First-principles data

Formula  System  Functional  Remark  Log10 of the rate of crossing the barrier in s⁻¹ (from the gas at 1 Torr, per free site, 25 °C)  Log10 of the rate of crossing the barrier in s⁻¹ (from the gas at 1 Torr, per free site, 250 °C)  Log10 of the rate of crossing the barrier in s⁻¹ (from the gas at 1 Torr, per free site, 600 °C)  Log10 of the rate constant of crossing the barrier in s⁻¹ (from the adsorbed state, 25 °C)
Si(100)(2×1) with two Cl atoms per dimer (one on each Si)  etch step (*Si)2(*SiCl)SiCl + HF(g) → (*Si)2(*SiCl)SiF + HCl(g) (HF replacing Cl), 1.18 nm² surface cell  transition-state theory on rev-vdW-DF2//r2SCAN+rVV10  r2SCAN+rVV10 missed its lab check on barriers  -9.6  -4.2  -1.2  -3.6